Calculated properties

We ran HSE06-D3(BJ)//r²SCAN+rVV10 on the reaction PH3(g) → PH2* + H* (dissociative adsorption) at two neighbouring top atoms (bare C and bare C) on 4H-SiC(000-1) with all other sites capped by H (A = 0.98 nm² per surface cell) (remark: r2SCAN+rVV10 missed its lab check on barriers; a spin crossing wasn't calculated) and found that its activation energy from the adsorbed state is 0.02 eV, its ΔE‡ measured from the infinitely separated reactants is -1.91 eV and its reverse reaction barrier is 2.36 eV.
We ran r²SCAN on a PKA on the N sublattice of gallium(III) nitride in P63mc (wurtzite, coordinated by 4 Ga, 192-atom supercell at 0 K, recoil direction about 3° from [10-10] and 59° from the direction to a bonded neighbor, impact parameter 0.5 Å with the Ga atom 3.7 Å ahead, single trajectory at a recoil energy of 20.6 eV) (remark: not checked against measurements) and found that its max. PE over trajectory frames (perfect lattice taken as zero) is 16.63 eV.
When the reaction Rh(MeCp)* + H* → Rh* + MeCpH* on Rh(211) (MeCpH: 1-methylcyclopentadiene) is calculated with harmonic transition-state theory on rev-vdW-DF2 (remark: this method missed its lab check on barriers; an adsorbate's ring lies on the surface, and has nearly left its metal; the saddle is only one stage's, and another may be higher; the barrier may be too low, as DFT didn't follow the whole path; DFT didn't follow the whole path), the common logarithm of the rate constant of the forward reaction in s⁻¹ per site, at 200 °C and unit coverages is -4.0, the common logarithm of the rate constant of the forward reaction in s⁻¹ per site, at 300 °C and unit coverages is -1.2 and the common logarithm of the rate constant of the forward reaction in s⁻¹ per site, at 400 °C and unit coverages is 0.8.
When gaseous CrO2(NMe2)2 (name: bis(dimethylamido)dioxochromium) is calculated with binary-encounter-Bethe (BEB) theory on Hartree-Fock orbitals with an ωB97M-V threshold (remark: not checked against measurements; its ionization threshold is unsure), the electron-impact total ionization cross section (TICS) at 8 eV is 0.0251 Å², the electron-impact total ionization cross section (TICS) at 10 eV is 0.392 Å², the electron-impact total ionization cross section (TICS) at 12 eV is 0.804 Å², the electron-impact total ionization cross section (TICS) at 15 eV is 1.86 Å², the electron-impact total ionization cross section (TICS) at 20 eV is 5.59 Å² and the electron-impact total ionization cross section (TICS) at 30 eV is 12.0 Å².
When W_Al in ordered Ga0.25Al0.75P in P-43m (ordered phase of the alloy) is calculated with HSE06, the zero-phonon energy for hole capture at a centre of charge 0 is 1.42 eV, the Franck-Condon shift d_FC for capture of a hole by a center of charge 0 is 0.12 eV, the E_em (radiative h⁺ capture, initial charge 0) is 1.30 eV and the 300 K emission peak width (FWHM) for capture of a VBM hole by the 0 charge state is 0.18 eV.
We ran r²SCAN on a free-standing 1.29 nm thick (001) film of Pt2Si in I4/mmm (9 atomic layers, both faces Si-terminated) (remark: this method missed its lab check on elements' work functions) and found that its Φ is 5.01 eV.
When the band of the antisymmetric N-H stretch of hydrogen-bonded NH2 bonded to Si (one mode per cell) at the reacting site before the step N-MoF5* + NH3 → N-MoF4(NH2)* + HF (earlier: MoF6 binds at N-H and loses F as HF; one surface proton had also moved) on β-Si3N4(0001) with 6.0 NH2 and 6.0 NH per nm² (1.5 nm² cell) is calculated with r²SCAN+rVV10, the d(H···F/N) is 2.36 Å.
We ran r²SCAN+rVV10 on the band of the symmetric Ge-H stretch of GeH3 bonded to Si (2 modes per cell) at the reacting site after the step Ge2H6(g) → GeH3* + GeH3* (at the two atoms of one dimer (bare Si and bare Si)) on otherwise H-covered Si0.5Ge0.5(001)-2×1 (2.5 nm² cell) (remark: not checked against measurements; the product may have lower forms) and found that its IR intensity per cell from the dynamic dipole normal to the surface is 52 km/mol.
When the reaction CH2C(O)CCHC* → CHC(O)CCHC* + H* on Ir(100) is calculated with harmonic transition-state theory on r²SCAN+rVV10//rev-vdW-DF2 (remark: the same calculation in rev-vdW-DF2 missed its lab check on barriers), the base-10 logarithm of the forward reaction rate constant in s⁻¹ at 200 °C is 10.8, the base-10 logarithm of the forward reaction rate constant in s⁻¹ at 300 °C is 11.4, the base-10 logarithm of the forward reaction rate constant in s⁻¹ at 400 °C is 11.7 and the log10 of the reverse rate constant in s⁻¹ at 300 °C, per site at unit coverages is 5.9.
We ran r²SCAN ΔSCF on r²SCAN+rVV10 geometries on a C atom (in a molecule with no bond to the surface; bonded to H, O and 2 C) of intact adsorbed iPrOH on α-quartz SiO2(0001) with a geminal silanol density of 9.7 nm⁻² (at a coverage of 0.70/nm²) (remark: its lab check passed, but had no case like this) and found that its E_B(C 1s) (adsorbate-free surface E_vac = 0, calibrated to one experimental line) is 292.05 eV.
We ran binary-encounter-Bethe (BEB) theory on G0W0 levels//ωB97X-D3(BJ) on gaseous In(O2CH) (name: (formato)indium) (remark: this method missed its lab check) and found that its peak electron-impact total ionization cross section (TICS) is 9.61 Å².
When an ordered monolayer of the amine C10H6F17N (R-NH2 → RNH2*, R = 1H,1H,2H,2H-perfluorodecyl) on bare Al(111) (2.9 molecules per nm², 1 per cell) is calculated with optB88-vdW on rev-vdW-DF2 geometries (remark: this kind of calculation missed its lab check; such changes were mostly too negative; noisy by about 0.05 eV; a thicker slab binds a little more weakly), the work function change upon coating is -1.19 eV.
We ran RPBE//rev-vdW-DF2 on the reaction AlH(CH3)2* → Al(CH3)2* + H* on Al/Ni-terminated NiAl(110) precovered with 2.4 acac per nm² (1.64 nm² cell, acac: acetylacetonate) (remark: an adsorbed state may be short-lived) and found that its E_TS − E_IS, with the adsorbed reactant as initial state is 0.00 eV.
We ran optB88-vdW//rev-vdW-DF2 on the AlHI2* → AlHI* + I* step on Al-terminated D0₂₃-ZrAl3(110) (remark: the same calculation in rev-vdW-DF2 missed its lab check) and found that its E_TS − E_IS, with the adsorbed reactant as initial state is 0.15 eV and its transition-state energy relative to the gas-phase reactant is -2.36 eV.
When SF6 adsorbed on aminated monoclinic HfO2(001), with 3.8 bridging NH2 and 3.8 bridging OH per nm² (coverage 0.95 per nm², intact) is calculated with r²SCAN+rVV10 (remark: not checked against measurements; the surface is metastable, as it has a lower form), the E_slab+ads − E_slab − E_ads,free is -0.36 eV.
When Ca_Al–C_Al in alpha-aluminum oxide (charge +1, spin 1/2, about C1 symmetry, nucleus: Al with 6 O at 1.84 to 1.97 Å, 3.85 Å from the atom with the most spin) is calculated with r²SCAN on HSE06 geometries (remark: a lower, rearranged state exists; the isotropic part lacks core polarization), the isotropic ²⁷Al HFCC is 10.4 MHz and the ²⁷Al dipolar hyperfine coupling b (A_∥ = a_iso + 2b) is 3.63 MHz.
When Mo on W's site next to interstitial H in 2H-WS2 in P63/mmc (2H polytype, at the measured lattice, charge +1, atom: W with 1 H at 1.85 Å and 6 S at 2.39 to 2.44 Å, 1.9 Å from the defect) is calculated with HSE06 ΔSCF on r²SCAN geometries (remark: such values missed their lab check, which had only other elements), the binding-energy shift of the W 4f photoemission peak from its position in the defect-free material is 0.87 eV.
We ran DLPNO-CCSD(T)/CBS//B3LYP-D4 plus ωB97M-V/SMD solvation on the breaking of the Si-O bond in a cluster model of SiO2, SiF3-OSiH3, on reaction with HF2⁻ in the aqueous phase (3 added explicit waters, c(etchant) = 1 mol/L, along the associative path) (remark: this method missed its lab check) and found that its Gibbs free energy barrier at 25 °C (largest rise from the reactants or any preceding minimum) is 24.0 kJ mol⁻¹ and its log10 of the Eyring rate constant per bond (s⁻¹) at 25 °C and 1 M etchant is 8.6.
When H at an O vacancy near the interface of SiO2 with the polar faces of 4H-SiC (5.0 Å into a-SiO2 from interface 1, SiO2/4H-SiC(0001) (Si face)) is calculated with HSE06 (remark: one site in one model; this method missed its lab check), the isotropic Si-29 hyperfine coupling constant of the atom with the largest spin density, charge state 0 is -1116.4 MHz.
When near-surface N out-diffusion in Cu(110) (from the preferred subsurface site in the top 2.15 Å to the preferred adsorption site, at 1.8 N atoms per nm²) is calculated with RPBE + harmonic transition-state theory on rescaled rev-vdW-DF2 geometries and vibrations (remark: the same calculation in rev-vdW-DF2 missed its lab check; a host atom moved far off its site), the rate constant at 200 °C expressed as log₁₀(k/s⁻¹) is 12.4, the rate constant at 300 °C expressed as log₁₀(k/s⁻¹) is 12.5 and the rate constant at 400 °C expressed as log₁₀(k/s⁻¹) is 12.6.
When an O vacancy in amorphous In-Sn-Zn oxide (In:Sn:Zn = 4:1:1) (Fermi level at the conduction band minimum, against ½O2) is calculated with DD-PBE0 (remark: a learned potential made the glass; not checked against measurements), the site-to-site standard deviation of the formation energy in charge state +2 is 0.63 eV.
We ran TASK on r²SCAN geometries on silicon-doped cubic BN (space group F-43m), 6.25% N-site substitution, 5.3×10²¹ cm⁻³ (neutral dopants in a periodic supercell, lattice constants fixed at the undoped r2SCAN values, -43m site symmetry, without SOC) (remark: not checked against measurements; another form is close in energy, and other methods may prefer it; its carriers are neither clearly free nor bound; the valence band edge is ill-defined) and found that its computed mean position of the minority-spin Si p level in the band gap with respect to the valence band top is 1.80 eV, its computed minority-spin Si p gap-level bottom above the VBM is 1.46 eV, its computed top of the minority-spin Si p level in the gap above the valence band edge is 2.36 eV, its occupation of the minority-spin Si p level in the band gap is 81 % and its Si weight of the minority-spin Si p gap level is 28 %.
When OH(ad) on a Mo(110) slab preloaded with 2.3 C5H4Et groups per nm² (in-plane cell area 1.75 nm²) is calculated with optB88-vdW//rev-vdW-DF2 (remark: the same calculation in rev-vdW-DF2 missed its lab check on clean surfaces; the clean surface's cell may differ in width), the change in adsorption energy relative to the clean surface (positive = weaker binding) is 0.22 eV.
We ran optB88-vdW//rev-vdW-DF2 on the reaction Ru(cod)(CO)3* → Ru(CO)3* + cod* on Ru(0001) precovered with 7.5 O per nm² (1.59 nm² cell, cod: 1,5-cyclooctadiene) (remark: the same calculation in rev-vdW-DF2 missed its lab check on clean surfaces' barriers; the barrier may be far too high, as the path may not begin at the reactant's lowest pose; only an estimate, as no saddle converged) and found that its transition-state energy relative to the gas-phase reactant is -1.08 eV and its change in apparent activation energy relative to the clean surface, both measured from the gas phase is 0.63 eV.